We ran PBEsol on Sr2MnO3Cl(100) (P4/nmm) (7.7 Å thick film) and found that its net magnetic moment μ is 0.6 μB per atom.
We ran PBEsol on InGa4Sb5 (I-4) and found that its atomic volume is 30 Å^3/atom.
We ran r²SCAN on Ti2VPd8 (C2/m) and found that its D(E) averaged from about 0.4 eV below to about 0.4 eV above EF is 0.672 states/eV per atom.
We ran HSE06 on the neutral Sn vacancy (V_{Sn}) in Ru2InSn (P4/mmm) (relative to the pure elements, supercell of 32 atoms) (remark: doubtful: it includes the strain energy of another functional's geometry) and found that its ΔEf is 4.0 eV.
When La substituting for Y in Ba2YB2O6Cl (P21/m) (1 in 4) is calculated with r²SCAN, the substitution energy is 0.7 eV.
We ran AM05 on TaRuCoGa(110) (F-43m) (8.5 Å thick film) and found that its work function Φ is 4.3 eV.
We ran r²SCAN on the (100) surface of CsSbF4 (C2) (7.5 Å film) and found that its surface energy is 0.1 J m-2.
We ran HSE06 on Mg10Ag12CdPb (C2/m) (remark: doubtful) and found that its formation energy referenced to the Immm phases of Mg5Ag6Pb and Mg5Ag6Cd is 1.044 meV atom⁻¹.
We ran r²SCAN on a neutral Y-on-Sc antisite in Y3ScO6 (Cmc21) (40-atom cell, from the pure elements) and found that its ΔEf is 0.4 eV.
When the (010) surface of Ge6SiC (Cm) (3.8 Å film) is calculated with HSE06, the E_vac − E_CBM is 4.1 eV.
We ran v2-sregTM on Zr3SSe3Te2 (Cm) and found that its D(E) averaged from about 0.4 eV below to about 0.4 eV above EF is 0.161 states/eV per atom.
When V2Ni3(100) (Cmcm) (19.0 Å thick film) is calculated with HSEsol (remark: doubtful: it includes the strain energy of another functional's geometry), the surface energy is 2.5 J m-2.
We ran HSE06 on Cl substituting for S (Cl_{S}) in BaAu2SnS4 (I222) (1 out of 16) (remark: doubtful) and found that its calculated largest energy gap near the Fermi level is 0.903 eV.
We ran PET-OMat-S (machine-learned potential) on Si substituting for Ge (Si_{Ge}) in Fe4IrCoGe2 (P-4m2) (1 out of 8) and found that its substitution energy is -0.8 eV.
When Sb substituting for S (Sb_{S}) in AgCNS (Pnnm) (1 out of 16) is calculated with r²SCAN (remark: doubtful: the cell isn't fully relaxed), the total magnetic moment per cell is 1 Bohr magnetons and the highest spin moment of any atom is 0.122 Bohr magnetons.
When neutral N at an interstitial site (N_{i}) in Ti2NbAl9 (Immm) (periodic cell with 36 atoms) is calculated with optB88-vdW, the D(E) averaged from about 0.4 eV below to about 0.4 eV above EF is 0.318 states/eV per atom.
When Si substituting for In (site 1 of 2) in Sc12In3Sn (P4/mmm) (1 in 6) is calculated with HSE06 (remark: doubtful: the average over energy may be far from the value at the Fermi level itself, and can even change the other way), the D(E) averaged from about 0.4 eV below to about 0.4 eV above EF is 1.220 states/eV per atom.
When a neutral Cu vacancy (site 2 of 3) in Sr2Cu4SnGe3 (P-4m2) (30-atom cell, from the pure elements) is calculated with r2SCAN+D3(BJ)-ATM, the ΔEf is 1.0 eV.
We ran TM on NaCd4P3(11-20) (R-3m) (6.5 Å thick film) and found that its E_vac − E_CBM is 4.5 eV.
When Au substituting for Pb (Au_{Pb}) (site 2 of 2) in Pb3Sn2HgSe6 (P-1) (1 out of 9) is calculated with r²SCAN (remark: doubtful: this method may have relaxed the cell to another structure than the given one), the D(E) averaged from about 0.4 eV below to about 0.4 eV above EF is 0.227 states/eV per atom.
We ran PBEsol on SrSn5Te6 (C2/m) (remark: without LO-TO splitting) and found that its maximum zone-center phonon frequency (no LO-TO splitting) is 131 cm⁻¹.
When Sc6IrSb2(10-10) (P-62m) (6.6 Å thick film) is calculated with r2SCAN+SOC, the work function Φ is 3.3 eV.
We ran PBEsol on Fe2CoPt3(010) (Cmmm) (17.0 Å thick film) and found that its D(E) averaged from about 0.2 eV below to about 0.2 eV above EF is 0.909 states/eV per atom, its spin polarization near the Fermi level is -52.72 % and its highest spin moment of any atom is 3.140 Bohr magnetons.
When TiMn2Ga3 (Cmmm) is calculated with PBEsol, the atomic volume is 14 Å^3/atom.
When ZrTa2WC4(11-20) (R3m) (4.7 Å thick film) is calculated with MACE-MPA-0 (machine-learned potential), the surface energy is 2.8 J m-2.
We ran r²SCAN on In7PAs4Sb2 (P1) and found that its calculated energy gap between occupied and unoccupied states is 0.000 eV.
We ran LDA on the neutral Se vacancy (V_{Se}) (site 2 of 6) in In2Ga2Se3Te (Pm) (relative to the pure elements, supercell of 32 atoms) (remark: doubtful: it includes the strain energy of another functional's geometry) and found that its ΔEf is 2.4 eV.
When MoMnIrSi (F-43m) is calculated with r2SCAN+rVV10 (remark: doubtful), the calculated band-gap energy is 0.0 eV.
We ran rVV10 on an isolated sheet of Mo3S2SeTe3 (Cm) (2L) (remark: doubtful) and found that its IP is 5.4 eV.
When Ag2SnSe2Te(010) (Cmc21) (7.5 Å thick film) is calculated with HSE06, the average nearest-neighbor distance is 2.581 Å, the slab thickness d between the centres of the outermost atoms is 5.082 Å and the shortest interatomic contact is 2.505 Å.
We ran LDA+U on ZnAlNO(100) (Pca21) (13.7 Å thick film) and found that its E_vac − E_CBM is 4.1 eV.
When a neutral Br vacancy (site 1 of 2) in Na2YTlBr6 (R3) (40-atom cell) is calculated with r²SCAN, the total magnetic moment per cell is 1 Bohr magnetons and the highest spin moment of any atom is 0.164 Bohr magnetons.